Relaxed structures from a DFT study of C on Si's site near the interface of Al2O3 on 4H-SiC(0001)

They can include metastable forms and reference structures, such as a clean host or a free molecule. Learned potentials proposed many of the starting structures, and made any amorphous part.

A periodic cell (Al100C151H8O162Si149), relaxed in HSE06:
570
Lattice="10.6706 11.0892 0 -11.5242 11.0892 0 0.2194 0.2714 24.2736" pbc="T T T"
C -3.358 11.879 0.129
C 7.739 11.878 0.13
C -0.781 3.076 0.229
C -3.794 3.739 0.219
C -4.622 6.649 0.232
C 0.432 8.197 0.22
C -5.521 9.622 0.19
C 5.575 9.617 0.196
C -1.21 14.164 0.229
C -4.223 14.829 0.226
C -7.252 15.521 0.187
C 3.844 15.52 0.186
C -5.049 17.737 0.232
C -0.004 19.29 0.213
C 0.045 0.084 0.298
C -7.679 7.511 0.285
C 3.421 7.509 0.287
C -2.426 8.904 0.259
C -8.52 10.474 0.28
C 2.581 10.469 0.287
C -0.379 11.17 0.294
C -6.36 12.606 0.337
C 4.737 12.599 0.325
C -2.861 19.993 0.268
C 2.206 2.333 0.387
C 1.282 5.229 0.377
C -1.646 5.971 0.434
C 1.779 13.417 0.378
C 0.851 16.318 0.374
C -2.082 17.059 0.445
Si -2.501 2.513 0.798
Si -6.369 6.184 0.775
Si 4.729 6.184 0.768
Si -4.212 8.395 0.799
Si 6.877 8.39 0.812
Si -5.049 11.35 0.815
Si 6.048 11.346 0.813
Si -2.929 13.603 0.8
Si 0.45 1.835 0.893
Si -3.375 5.442 0.91
Si 1.701 7.004 0.884
Si -7.187 9.204 0.911
Si 3.916 9.196 0.925
Si -10.234 9.892 0.89
Si 0.867 9.89 0.893
Si -2.106 10.673 0.861
Si 8.988 10.673 0.865
Si 0.022 12.921 0.888
Si -5.927 14.36 0.867
Si 5.171 14.351 0.852
Si -3.813 16.53 0.925
Si 1.265 18.098 0.873
Si 2.629 4.055 1.02
Si -1.19 7.691 0.997
Si -8.044 12.156 0.996
Si 3.055 12.152 0.995
Si 2.198 15.136 1.008
Si -1.623 18.782 0.998
Si -0.399 4.734 1.061
Si -0.831 15.822 1.063
C -2.505 2.516 2.729
C -6.369 6.219 2.712
C 4.728 6.219 2.688
C -4.196 8.434 2.719
C 6.885 8.423 2.738
C -5.063 11.387 2.734
C 6.034 11.377 2.73
C -2.934 13.607 2.729
C 0.485 1.802 2.787
C -3.371 5.465 2.794
C 1.758 6.955 2.797
C -7.214 9.201 2.784
C 3.891 9.184 2.804
C -10.191 9.919 2.781
C 0.91 9.917 2.783
C -2.081 10.662 2.759
C 9.01 10.66 2.764
C -8.059 12.144 2.838
C 3.041 12.135 2.837
C 0.056 12.886 2.782
C -5.931 14.37 2.777
C 5.168 14.352 2.756
C -3.818 16.555 2.815
C 1.314 18.05 2.779
C 2.617 4.034 2.872
C -0.384 4.736 2.889
C -1.216 7.698 2.85
C 2.181 15.106 2.854
C -0.821 15.824 2.893
C -1.653 18.789 2.851
Si -1.236 1.297 3.397
Si -2.106 4.229 3.435
Si -5.086 4.99 3.391
Si -2.939 7.198 3.41
Si -5.917 7.943 3.361
Si 5.168 7.899 3.397
Si -8.918 8.685 3.415
Si 2.181 8.684 3.422
Si -0.803 9.435 3.421
Si 7.302 10.148 3.383
Si -3.788 10.161 3.38
Si -6.76 10.907 3.419
Si 4.341 10.894 3.42
Si -9.776 11.642 3.423
Si 1.322 11.64 3.422
Si -1.664 12.388 3.396
Si -4.642 13.123 3.372
Si 6.458 13.109 3.368
Si -7.619 13.875 3.447
Si 3.479 13.869 3.439
Si -2.547 15.32 3.439
Si -5.547 16.111 3.427
Si 2.613 16.842 3.419
Si -3.373 18.287 3.419
Si -1.233 20.524 3.422
Si 0.91 3.513 3.467
Si 3.082 5.766 3.452
Si 0.066 6.47 3.466
Si 0.472 14.594 3.465
Si -0.375 17.562 3.466
C -1.232 1.297 5.296
C 0.935 3.529 5.339
C -2.088 4.242 5.32
C -5.079 4.991 5.289
C 0.095 6.46 5.338
C -2.931 7.208 5.301
C 5.122 7.741 5.347
C -5.92 7.944 5.271
C -8.912 8.682 5.307
C 2.181 8.686 5.31
C -0.802 9.437 5.306
C 7.281 10.129 5.279
C -3.795 10.171 5.279
C -6.775 10.905 5.303
C 4.331 10.863 5.303
C -9.769 11.642 5.309
C 1.327 11.64 5.309
C -1.664 12.392 5.295
C 6.451 13.108 5.276
C -4.66 13.155 5.276
C -7.627 13.86 5.324
C 3.471 13.851 5.32
C 0.468 14.598 5.338
C -2.562 15.343 5.321
C 2.614 16.824 5.311
C -0.375 17.558 5.339
C -3.367 18.298 5.305
C -1.231 20.524 5.307
C 3.244 5.797 5.377
C -5.661 16.23 5.359
Si 0.486 1.789 5.937
Si 2.662 4.039 5.944
Si -0.371 4.741 5.945
Si -3.369 5.484 5.924
Si -6.348 6.226 5.925
C 4.745 6.225 5.923
Si -1.214 7.704 5.927
Si -4.218 8.443 5.917
Si 6.845 8.392 5.923
Si 3.898 9.12 5.928
Si -7.199 9.176 5.922
Si 0.905 9.915 5.933
Si -2.09 10.665 5.918
Si 8.998 10.651 5.918
Si -5.074 11.411 5.913
Si 6.027 11.38 5.913
Si -8.059 12.135 5.928
Si 3.043 12.114 5.925
Si 0.046 12.87 5.938
Si -2.957 13.617 5.927
Si 8.149 13.607 5.927
Si -5.942 14.407 5.925
Si 5.183 14.352 5.919
Si 2.185 15.093 5.939
Si -0.828 15.834 5.945
Si -3.851 16.598 5.929
Si 1.333 18.048 5.947
Si -1.663 18.797 5.93
Si 0.478 21.004 5.932
Si 1.817 6.96 5.95
C 4.749 6.227 7.59
C 0.482 1.781 7.818
C 2.617 4.005 7.819
C -0.379 4.738 7.824
C -3.361 5.49 7.804
C 1.76 6.952 7.823
C -1.228 7.708 7.801
C -4.224 8.441 7.803
C 6.871 8.441 7.798
C -7.207 9.178 7.816
C 3.888 9.178 7.811
C 0.909 9.908 7.813
C -2.091 10.664 7.802
C 9.004 10.662 7.8
C -5.078 11.393 7.796
C 6.019 11.387 7.796
C -8.059 12.136 7.807
C 3.039 12.132 7.806
C 0.054 12.868 7.819
C -2.953 13.611 7.813
C 8.145 13.61 7.814
C -5.911 14.362 7.802
C 5.186 14.36 7.806
C 2.189 15.093 7.823
C -0.811 15.828 7.825
C -3.788 16.58 7.8
C 4.322 17.316 7.813
C 1.333 18.041 7.829
C -1.659 18.8 7.803
C 0.483 20.996 7.814
Si -0.814 3.005 8.434
Si 4.334 4.52 8.379
Si -1.656 5.99 8.441
Si 6.439 6.71 8.39
Si 3.481 7.439 8.393
Si 0.478 8.181 8.445
Si -2.518 8.935 8.433
Si 8.575 8.934 8.431
Si 5.595 9.665 8.447
Si 2.61 10.414 8.447
Si -0.374 11.135 8.432
Si -3.384 11.883 8.436
Si 7.712 11.881 8.436
Si -6.348 12.636 8.418
Si 4.751 12.631 8.421
Si -9.329 13.37 8.442
Si 1.767 13.366 8.444
Si -1.242 14.094 8.433
Si -4.211 14.873 8.447
Si 3.901 15.588 8.437
Si -2.088 17.082 8.439
Si -0.802 22.225 8.43
Si 1.331 5.227 8.452
Si -4.637 6.714 8.451
Si -5.499 9.668 8.455
Si -8.486 10.417 8.45
Si 6.887 14.871 8.454
Si 0.9 16.315 8.459
Si 3.039 18.543 8.453
Si 0.047 19.27 8.45
C -0.828 2.99 10.312
C -1.64 6.007 10.311
C -4.632 6.71 10.335
C 3.467 7.436 10.303
C 0.486 8.166 10.336
C -2.523 8.942 10.309
C 8.569 8.943 10.306
C 5.582 9.66 10.346
C 2.61 10.428 10.35
C -0.369 11.12 10.313
C -3.406 11.877 10.331
C 7.689 11.876 10.331
C -6.347 12.65 10.287
C 4.75 12.646 10.292
C -9.323 13.377 10.35
C -1.253 14.079 10.31
C -7.189 15.6 10.287
C 3.902 15.582 10.331
C -2.071 17.098 10.308
C -5.077 17.797 10.285
C 3.028 18.539 10.349
C 0.054 19.258 10.343
C -0.797 22.211 10.312
C 1.327 5.208 10.354
C -5.511 9.662 10.36
C -8.488 10.432 10.354
C 1.773 13.372 10.354
C -4.198 14.894 10.358
C 6.897 14.894 10.368
C 0.897 16.298 10.366
Si 0.476 1.768 10.894
Si 2.635 4.016 10.921
Si -0.41 4.73 10.935
Si 4.764 6.227 10.916
Si 1.762 6.923 10.94
Si 3.877 9.162 10.93
Si 0.908 9.884 10.944
Si -2.099 10.66 10.899
Si 8.995 10.66 10.898
Si 0.048 12.855 10.894
Si -2.968 13.599 10.891
Si 8.127 13.596 10.895
Si -5.899 14.369 10.893
Si 5.198 14.36 10.914
Si 2.2 15.097 10.943
Si -0.845 15.82 10.936
Si 4.337 17.315 10.938
Si 0.479 20.977 10.948
Si -3.311 5.551 11.029
Si -1.238 7.727 10.952
Si -4.221 8.428 10.991
Si 6.865 8.422 10.965
Si -7.22 9.173 10.951
Si -5.121 11.393 10.972
Si 5.973 11.383 10.97
Si -8.033 12.164 10.952
Si 3.065 12.158 10.955
Si -3.751 16.646 11.007
Si 1.324 18.015 10.963
Si -1.672 18.819 10.953
H 0.503 1.721 12.369
H 4.739 6.201 12.406
H 0.073 12.808 12.368
H 4.309 17.288 12.429
O -0.523 4.664 12.517
O -2.021 10.735 12.532
O 9.073 10.74 12.531
O -0.972 15.751 12.518
O 2.807 4.033 12.602
O 1.855 6.882 12.603
O -1.348 7.903 12.605
O -4.183 8.295 12.588
O 6.895 8.287 12.563
O 3.747 9.244 12.585
O -7.34 9.267 12.602
O 0.887 9.683 12.587
O 5.741 11.417 12.596
O -5.348 11.451 12.604
O 3.213 12.249 12.633
O -7.886 12.259 12.629
O -3.082 13.534 12.554
O 8.009 13.534 12.557
O -5.905 14.296 12.568
O 5.194 14.287 12.586
O 2.361 15.111 12.624
O -3.565 16.833 12.631
O 1.406 17.971 12.626
O -1.786 18.997 12.606
O 0.462 20.781 12.592
O -3.1 5.722 12.656
Al -2.983 7.432 13.546
Al -6.855 10.84 13.467
Al 4.243 10.813 13.457
Al -7.477 14.014 13.531
Al 3.611 14.005 13.547
Al -3.432 18.52 13.532
Al -1.728 4.097 13.66
Al 2.018 8.486 13.653
Al -0.929 9.433 13.678
Al -1.958 12.12 13.747
Al 9.129 12.135 13.743
Al -4.615 13.447 13.734
Al -2.152 15.156 13.667
Al 1.583 19.583 13.665
Al -1.379 20.53 13.68
Al 6.483 13.467 13.756
Al 2.559 5.417 13.918
Al 2.128 16.508 13.931
O -0.769 2.612 14.131
O -1.186 13.686 14.135
O -0.622 11.108 14.407
O 10.454 11.114 14.415
O -3.348 3.781 14.583
O -2.394 8.905 14.609
O -8.38 10.133 14.593
O 2.724 10.128 14.583
O -3.564 12.116 14.595
O 7.525 12.123 14.596
O -6.376 13.057 14.623
O 4.727 13.066 14.637
O -3.78 14.861 14.569
O -2.846 19.998 14.602
O 3.938 4.394 14.717
O 2.872 7.076 14.713
O 3.509 15.486 14.726
O 2.444 18.171 14.721
O 0.484 8.78 14.765
O 0.046 19.886 14.769
O 1.273 4.534 14.945
Al -10.028 11.016 14.87
Al 1.087 11.024 14.87
O -9.519 12.729 14.892
O 1.596 12.739 14.892
O 0.843 15.625 14.954
Al 0.704 2.782 15.058
O -1.319 5.215 15.052
O -5.961 10.493 15.14
O 5.14 10.481 15.131
Al 0.286 13.873 15.063
O -1.749 16.284 15.053
O -3.457 6.822 15.234
O -3.884 17.904 15.226
Al -3.126 5.143 15.718
Al -3.558 16.223 15.71
Al -4.414 11.19 15.778
Al 6.681 11.187 15.774
Al 0.154 5.477 15.971
Al -0.281 16.566 15.975
Al -7.286 9.621 16.062
Al 3.816 9.619 16.058
Al -2.942 8.385 16.215
Al -6.784 12.459 16.227
Al 4.312 12.465 16.234
Al -3.376 19.47 16.21
Al -7.084 15.473 16.407
Al 4.012 15.477 16.414
Al 2.837 7.16 16.472
Al 2.405 18.252 16.478
O -0.145 2.389 16.64
O 0.972 6.889 16.608
Al 0.374 8.617 16.593
O -10.526 10.663 16.627
O 0.58 10.665 16.622
O -0.564 13.477 16.642
O 0.536 17.981 16.603
Al -0.058 19.71 16.596
O -6.575 8.012 16.82
O 4.526 8.01 16.818
O -8.796 8.881 16.846
O 2.306 8.88 16.838
O -5.299 15.458 16.753
O 5.796 15.462 16.76
O -3.733 10.016 16.891
O 7.361 10.015 16.891
O -5.128 12.474 16.888
O 5.97 12.472 16.892
O -7.635 11.124 17.024
O 3.465 11.122 17.017
O -7.48 13.854 17.123
O 3.617 13.858 17.132
O -1.823 19.551 17.146
O -1.39 8.46 17.151
O -2.209 5.071 17.318
O 3.251 5.531 17.255
O -2.639 16.155 17.314
O 2.819 16.623 17.261
Al 0.229 0.94 17.561
O 0.352 4.702 17.63
Al -0.192 12.027 17.564
O -0.079 15.793 17.635
O -3.808 7.451 17.709
Al -4.678 14.036 17.694
Al 6.419 14.037 17.695
O -4.236 18.537 17.706
Al -1.059 3.571 17.754
Al -1.486 14.657 17.754
Al -9.183 10.437 17.857
Al 1.92 10.433 17.854
O -2.996 13.717 18.09
O 8.1 13.72 18.091
Al -5.472 7.784 18.197
Al 5.627 7.784 18.197
Al 1.883 5.163 18.411
Al -2.46 6.481 18.36
O -9.687 12.179 18.382
O 1.416 12.174 18.384
Al 1.453 16.251 18.416
Al -2.891 17.563 18.357
O -1.442 11.227 18.543
O 9.65 11.231 18.543
O 0.582 9.062 18.628
Al -8.25 13.191 18.566
Al 2.848 13.192 18.575
O 0.149 20.149 18.632
Al -3.971 10.312 18.68
Al 7.128 10.314 18.679
O -5.552 9.483 18.888
O 5.55 9.481 18.89
Al -1.198 9.069 18.977
Al -1.63 20.15 18.973
O -0.471 2.627 19.244
O 2.375 3.547 19.198
O -0.895 13.709 19.242
O 1.945 14.635 19.203
O -8.398 9.984 19.345
O 2.709 9.975 19.339
O -1.281 7.24 19.422
Al -2.376 12.548 19.401
Al 8.72 12.553 19.402
O -5.365 14.55 19.362
O 5.734 14.551 19.363
O -1.713 18.325 19.418
O -5.739 6.462 19.514
O 5.359 6.463 19.515
O -4.152 11.899 19.548
O 6.943 11.901 19.55
O -6.928 12.275 19.483
O 4.171 12.273 19.484
O -2.905 9.305 19.614
O 8.194 9.308 19.616
O 1.698 6.425 19.682
Al -6.791 10.465 19.676
Al 4.312 10.464 19.678
O 1.267 17.515 19.685
O -2.968 5.517 19.767
Al 1.78 8.419 19.845
O -3.396 16.601 19.765
Al 1.351 19.508 19.845
Al -4.624 5.119 19.947
Al -5.052 16.206 19.949
Al 1.01 2.836 20.119
Al 0.581 13.924 20.124
Al -5.615 13.143 20.46
Al 5.488 13.141 20.458
O -7.727 8.12 20.624
O 3.365 8.115 20.633
Al -1.669 6.294 20.927
Al -2.1 17.381 20.925
O -0.893 9.698 20.966
O -1.321 20.784 20.981
Al -6.671 6.887 21.061
Al 4.428 6.886 21.062
O -10.012 12.459 21.059
O 1.089 12.456 21.057
O 0.686 4.176 21.205
O -1.911 12.243 21.207
O 9.184 12.243 21.206
O 0.251 15.266 21.203
Al 1.51 5.809 21.43
Al -2.582 9.189 21.414
Al 8.51 9.19 21.418
O -6.592 10.319 21.441
O 4.505 10.317 21.443
Al 1.076 16.899 21.431
O 1.365 9.101 21.529
Al -0.374 11.349 21.504
Al 10.721 11.352 21.507
O 0.939 20.18 21.53
O 3.425 5.468 21.613
O -7.11 13.643 21.618
O 3.991 13.641 21.615
O 2.995 16.558 21.612
O -0.071 6.845 21.735
O -2.817 7.401 21.718
O -0.506 17.933 21.734
O -3.248 18.49 21.712
O -4.65 5.147 21.785
O -4.325 13.429 21.795
O 6.775 13.43 21.794
O -5.079 16.236 21.786
O -5.373 7.872 21.86
O 5.723 7.871 21.865
O -1.849 4.698 22.02
O -3.835 10.356 21.976
O 7.256 10.358 21.976
O -2.282 15.787 22.023
Al -8.074 9.328 22.052
Al 3.023 9.327 22.056
Al -8.546 12.534 22.144
Al 2.556 12.528 22.143
Al -3.272 12.03 22.385
Al 7.825 12.03 22.386
Al -3.439 3.958 22.524
Al -0.008 8.526 22.537
Al -5.353 9.591 22.497
Al 5.742 9.589 22.503
Al -3.872 15.047 22.53
Al -0.445 19.619 22.531
Al -4.213 6.784 22.576
Al -7.586 15.152 22.633
Al 3.513 15.152 22.628
Al -4.639 17.873 22.578
Al -0.255 4.22 22.746
Al -0.689 15.308 22.746
O -7.563 8.062 23.149
O -1.738 9.142 23.135
O -8.339 10.964 23.053
O 2.765 10.96 23.06
O -2.182 20.227 23.142
O 2.61 2.816 23.205
O 1.229 5.267 23.236
O 3.529 8.063 23.154
O -11.147 11.436 23.158
O -0.039 11.434 23.155
O 2.184 13.902 23.198
O 0.794 16.355 23.234
H -6.164 12.884 23.517
H 4.931 12.864 23.506
H -1.375 6.291 23.62
H -1.824 17.373 23.63
